First-principles data

Crystal	Symmetry	System	Functional	Surface energy σ [J m⁻²]
La₂NiS (001) surface	Cmcm	6.2 Å film	DFT (PBEsol)	1.1
ordered In₀.₅Ga₀.₅As₀.₅Sb₀.₅ (010) surface	Cm	10.8 Å film	DFT (r2SCAN)	0.5